Simulation summary

wurtzite GaN (space group P63mc), Sc on Ga's site next to interstitial F, net spin 1 μB at charge 0 and 0 μB at charge -1 / HISS + one-dimensional multiphonon theory with HSE06 coupling (remark: one charge is never the lowest (negative U); one vibration describes it poorly; from an extrapolated curve; other routes probably dominate; such values missed their lab check badly, and real capture can be far faster) / direct multiphonon capture cross-section at 300 K (hole capture at charge -1): 1.6e-15 cm²
ZnGaInO4 (space group #10), tin dopant on a gallium site complexed with a gallium vacancy, cation-ordered cell, M = 2 μB at charge 0, M = 1 μB at charge -1 / DD-r2SCAN + one-dimensional multiphonon theory with HSE06 coupling (remark: one charge is never the lowest (negative U); the spin is unsure; from an extrapolated curve; such values missed their lab check badly, and real capture can be far faster) / direct multiphonon capture cross-section at 300 K (electron capture at charge 0): 5.1e-18 cm²
monoclinic Ga2O3, interstitial oxygen, overall spin moment 1 μB when the defect charge is +1, 0 μB when it is 0 / r2SCAN + one-dimensional multiphonon theory with HSE06 coupling (remark: other routes probably dominate; depends on where the coupling is taken; such values missed their lab check badly, and real capture can be far faster) / direct multiphonon capture cross-section at 300 K (electron capture at charge +1): 2.9e-15 cm²
4H-SiC, antisite carbon on the silicon sublattice complexed with a chlorine dopant on a carbon site, at the hexagonal C site and the quasi-cubic Si site, total magnetic moment 0 μB (charge +3) and 1 μB (charge +2), metastable state of charge +2 / HSE06 + one-dimensional multiphonon theory (remark: the repulsion is overstated; such values missed their lab check badly, and real capture can be far faster) / direct multiphonon capture cross-section at 300 K (hole capture at charge +2): 4.5e-22 cm² / direct multiphonon capture cross-section at 150 K (hole capture at charge +2): 1.5e-23 cm² / direct multiphonon capture cross-section at 450 K (hole capture at charge +2): 2.7e-21 cm² / direct multiphonon capture coefficient at 300 K (hole capture at charge +2): 4.1e-15 cm³/s / activation energy of the capture cross-section near 300 K (hole capture at charge +2): 0.12 eV
ZrHfO4 (space group #7), rhodium dopant on a hafnium site, N↑ − N↓ equivalent to 0 μB at q = -3 and 1 μB at q = -4, higher-lying local minimum at q = -3 / HISS + one-dimensional multiphonon theory with HSE06 coupling (remark: it has rearranged away from the named sites; a lower electronic state was found; one charge is never the lowest (negative U); the repulsion is overstated; such values missed their lab check badly, and real capture can be far faster) / direct multiphonon capture cross-section at 300 K (electron capture at charge -3): 2e-21 cm²
alpha-quartz SiO2 (space group P3221), C on O's site next to a vacancy of O, net spin 1 μB at charge +1 and 2 μB at charge 0 / HISS + one-dimensional multiphonon theory with HSE06 coupling (remark: the spin is unsure; a lower electronic state was found; the carrier changes its orbital on the way; from an extrapolated curve; such values missed their lab check badly, and real capture can be far faster) / direct multiphonon capture cross-section at 300 K (hole capture at charge 0): 2.2e-22 cm²
rutile TiO2, manganese dopant on a titanium site, overall spin moment 4 μB when the defect charge is -1, 5 μB when it is -2 / HSE06 + one-dimensional multiphonon theory (remark: the carrier changes its orbital on the way; depends on the cell's size; the host also self-traps holes; from an extrapolated curve; other routes probably dominate; such values missed their lab check badly, and real capture can be far faster) / direct multiphonon capture cross-section at 300 K (hole capture at charge -2): 1.4e-22 cm² / direct multiphonon capture cross-section at 150 K (hole capture at charge -2): 4.9e-23 cm² / direct multiphonon capture cross-section at 450 K (hole capture at charge -2): 3.8e-22 cm² / direct multiphonon capture coefficient at 300 K (hole capture at charge -2): 1e-15 cm³/s / activation energy of the capture cross-section near 300 K (hole capture at charge -2): 0.06 eV
hexagonal La2O3 (space group #164), vanadium dopant on a lanthanum site, overall spin moment 0 μB when the defect charge is +2, 1 μB when it is +1 / r2SCAN + one-dimensional multiphonon theory with HSE06 coupling (remark: from an extrapolated curve; other routes probably dominate; depends on where the coupling is taken; such values missed their lab check badly, and real capture can be far faster) / direct multiphonon capture cross-section at 300 K (electron capture at charge +2): 2e-15 cm²